First-principles data

Formula; Space group; Case; Functional; Result
aluminum nitride (AlN); No. 186; sulfur on the nitrogen sublattice at a threading edge dislocation with b = 1/3⟨11-20⟩, Burgers vector 1/3⟨11-20⟩, line along [0001], glide plane (1-100), core structure: 4 ring, one defect per 10.0 Å of line; r2SCAN meta-GGA; "d_NN(S) at the dislocation core, q = +1 2.43 Å; Löwdin charge on S at the dislocation core in charge state +1 -0.26 e; distance of the lowest-energy site from the dislocation core centre, charge state +1 0.5 Å; ΔV/V (Voronoi) of its most favorable site in the clean core (q = +1) 16.3 %"
SiC; F-43m; S on C's site at the C core of the 90° Shockley partial, Burgers vector 1/6⟨112⟩, line along ⟨110⟩, glide plane (111), core structure: glide set, with the double-period reconstruction, one defect per 12.3 Å of line; r2SCAN meta-GGA; "nearest-neighbor distance of S in bulk, q = +2 2.18 Å; Löwdin atomic charge on S in the bulk (q = +2) 0.02 e"
Ta; Im-3m; interstitial S at the 1/2⟨111⟩ screw dislocation, Burgers vector 1/2⟨111⟩, line along ⟨111⟩, one defect per 8.5 Å of line; DFT (PBEsol); "shortest interatomic distance to S in the bulk crystal 2.22 Å; q_Löwdin(S), bulk 0.30 e"
tungsten (W); No. 229; S_W at a ⟨100⟩-type edge dislocation, dislocation with b = ⟨100⟩ lying along ⟨011⟩ in the (011) slip plane, defect–image distance 8.9 Å along the line; DFT (PBEsol); "nearest-neighbor distance of S at the dislocation core 2.40 Å; Löwdin charge on S at the dislocation core 0.13 e; distance r from the core center, most stable site 1.6 Å; excess Voronoi volume of its most stable site in the clean dislocation core -5.7 %"
silicon (Si); No. 227; sulfur interstitial at the 90° Shockley partial, Burgers vector 1/6⟨112⟩, line along ⟨110⟩, glide plane (111), core structure: glide set, with the single-period reconstruction, one defect per 15.4 Å of line; r2SCAN meta-GGA; "nearest-neighbor distance of S in bulk, q = 0 2.10 Å; Löwdin atomic charge on S in the bulk (q = 0) -0.22 e; bulk defect relaxation volume (q = 0) 18.8 Å³"